DFT results

## Fe2HfAl [P4/mmm]
r2SCAN results
energy of formation: -0.17 eV per atom

## ordered V3Sn0.5Ge0.5 [Amm2, no. 38]
r2SCAN results
energy of formation: -0.19 eV per atom

## Sr2Pt2Cd [Immm, no. 71]
r2SCAN results
energy of formation: -0.81 eV per atom

## Bi2FeGaO6 [Cm, no. 8]
r2SCAN+U results
energy of formation: -1.64 eV per atom

## ThFeH6 [R-3m]
r2SCAN results
energy of formation: -0.42 eV per atom

## NaTl2PbBr5 [Cmc21]
r2SCAN+rVV10 results
energy of formation: -1.15 eV per atom

## Rb2IClF6 [P1, no. 1]
r2SCAN results
energy of formation: -2.06 eV per atom

## Ti5AuIn2 [I4/mmm, no. 139]
r2SCAN results
energy of formation: -0.25 eV per atom

## NbCu2 [P6/mmm, no. 191]
r2SCAN results
energy of formation: -0.02 eV per atom

## CaLaMgIn [F-43m]
r2SCAN results
energy of formation: -0.42 eV per atom

## Au2Zn2Sn [P4/mbm, no. 127]
r2SCAN results
energy of formation: -0.10 eV per atom

## In2Zr2TiS6 [C2/m, no. 12]
r2SCAN results
energy of formation: -1.38 eV per atom

## YRuB [P-6m2, no. 187]
r2SCAN results
energy of formation: -0.49 eV per atom

## ordered Sr0.5Ca0.5Bi3 [P4/mmm, no. 123]
r2SCAN+rVV10 results
energy of formation: -0.46 eV per atom

## ordered Ti2Ga0.5Al0.5C [P-6m2, no. 187]
r2SCAN results
energy of formation: -0.82 eV per atom

## Zr4CSb2As [P-3m1, no. 164]
r2SCAN results
energy of formation: -0.93 eV per atom